reidite (ZrSiO4) (space group I41/a), B substituting for Si, 1 in 10 | optB88-vdW (remark: doubtful: it includes the strain energy of another functional's geometry) | substitutional energy: 3.68 eV
AgAs2 (space group P2_1/c), Cu substitutional on Ag (Cu_{Ag}), 1-in-8 replacement | PET-MAD-S 1.6+D3(BJ) (machine-learned potential) | substitutional energy: -0.04 eV
AlCu4CoRu2 (space group R3m), Pb substitutional on Al (Pb_{Al}), 1-in-4 replacement | r2SCAN+rVV10 | substitutional energy: 2.40 eV
InScYN3 (space group Pmmn), Sn substitutional on In (Sn_{In}), 1-in-8 replacement | LDA (remark: doubtful: it includes the strain energy of another functional's geometry) | substitutional energy: 0.87 eV
GaS (space group R-3m), Ge substitutional on Ga (Ge_{Ga}), 1-in-14 replacement | rMS-RPBEl (remark: doubtful: it includes the strain energy of another functional's geometry) | substitutional energy: 2.01 eV
Cu7Ge (space group Fm-3m), Sn substituting for Ge, 1 in 4 | PBEsol | substitutional energy: 0.35 eV
half-Heusler PtTiGe (space group F-43m), Au substitutional on Ti (Au_{Ti}), 1-in-8 replacement | PBEsol | substitutional energy: 4.03 eV
Nb5Te4 (space group I4/m), N substitutional on Te (N_{Te}), 1-in-12 replacement | rev-vdW-DF2 (remark: doubtful: it includes the strain energy of another functional's geometry) | substitutional energy: -0.23 eV
ordered Mg0.5Zn0.5SiP2 (space group I-4), Sn substitutional on P (Sn_{P}), 1-in-16 replacement | BEEF-vdW (remark: doubtful: it includes the strain energy of another functional's geometry) | substitutional energy: 2.37 eV
Au2BrI (space group Cmme), Co substituting for Au (6-fold site), 1 in 16 | r2SCAN+D3(BJ) | substitutional energy: 0.59 eV
Sc8As3PSe4 (space group R-3m), B substitutional on Se (B_{Se}) (site 1 of 2), 1-in-8 replacement | PET-OMAD-S (machine-learned potential) | substitutional energy: 3.66 eV
ZnCd5S2Se4 (space group Cm), As substitutional on Se (As_{Se}) (site 3 of 4), 1-in-12 replacement | r2SCAN+SOC (remark: doubtful: it includes the strain energy of another functional's geometry) | substitutional energy: 2.25 eV
Sn2Na3F6Cl (space group R-3c), Pb substitutional on Sn (Pb_{Sn}), 1-in-4 replacement | r2SCAN+rVV10 (remark: doubtful: it includes the strain energy of another functional's geometry) | substitutional energy: 0.03 eV
Zr3O (space group R-3c), Pb substitutional on Zr (Pb_{Zr}), 1-in-24 replacement | PBEsol | substitutional energy: 1.20 eV
Ga4As3Bi (space group C2), In substitutional on Ga (In_{Ga}) (next to 2 As and 2 Bi), 1-in-24 replacement | PET-OMat-S (machine-learned potential) | substitutional energy: 0.42 eV
Zn6SSe5 (space group Pmm2), Fe substitutional on Zn (Fe_{Zn}) (site 3 of 4), 1-in-24 replacement | r2SCAN+rVV10 (remark: doubtful: it includes the strain energy of another functional's geometry) | substitutional energy: 1.26 eV
AlPd2La5 (space group Fmmm), Sn substitutional on Al (Sn_{Al}), 1-in-4 replacement | PBEsol | substitutional energy: -1.27 eV
Au2GaTe3 (space group Cc), Br substituting for Te (site 3 of 3), 1 in 18 | PBEsol | substitutional energy: -0.24 eV
PdTa2S6 (space group C2/m), Te substitutional on S (Te_{S}) (site 2 of 3), 1-in-18 replacement | PET-OMAD-S (machine-learned potential) (remark: doubtful: it includes the strain energy of another functional's geometry) | substitutional energy: 0.96 eV
LaBS3 (space group C2/m), Si substituting for B, 1 in 8 | HSE06 | substitutional energy: 1.09 eV
Ir5TiMg2B2 (space group P4/mbm), Pt substitutional on Ir (Pt_{Ir}) (4-fold site), 1-in-20 replacement | PBEsol (remark: doubtful) | substitutional energy: 0.07 eV
Y3PtIn5 (space group P31m), Ge substituting for In (9-fold site), 1 in 15 | HSE06 | substitutional energy: -0.34 eV
zinc-blende HgSe (space group F-43m), Ir substitutional on Hg (Ir_{Hg}), 1-in-16 replacement | r2SCAN | substitutional energy: 2.00 eV
Ba3SiO5 (space group I4/mcm), Fe substitutional on Si (Fe_{Si}), 1-in-4 replacement | mBEEF (remark: doubtful: it includes the strain energy of another functional's geometry) | substitutional energy: 6.12 eV
Mo2WTaC4 (space group P3m1), B substitutional on C (B_{C}) (next to 3 Ta and 3 W), 1-in-16 replacement | PBEsol | substitutional energy: 1.12 eV
PdSbF6 (space group Fm-3m), Pb substitutional on Sb (Pb_{Sb}), 1-in-4 replacement | r2SCAN (remark: doubtful) | substitutional energy: -0.20 eV
Ta2Si (space group I4/mcm), Pb substitutional on Si (Pb_{Si}), 1-in-8 replacement | PET-OMAD-S (machine-learned potential) | substitutional energy: 4.44 eV
AlAu (space group P-6m2), Ge substitutional on Al (Ge_{Al}), 1-in-12 replacement | PBEsol | substitutional energy: 0.92 eV
GaCu2Zr (space group Fm-3m), Al substitutional on Ga (Al_{Ga}), 1-in-8 replacement | rev-vdW-DF2 (remark: doubtful: it includes the strain energy of another functional's geometry) | substitutional energy: -0.26 eV
pyrite-type PdN2 (space group Pa-3), Ti substituting for Pd, 1 in 16 | HSE06 (remark: doubtful: it includes the strain energy of another functional's geometry) | substitutional energy: -1.43 eV
Ta2SnO6 (space group C2/c), Pb substituting for Sn, 1 in 4 | r2SCAN | substitutional energy: -0.29 eV
Mn2Cl2BrI (space group Cm), Cu substituting for Mn (next to 3 Br and 3 Cl), 1 in 8 | PET-OMat-S (machine-learned potential) (remark: doubtful: it includes the strain energy of another functional's geometry) | substitutional energy: 1.59 eV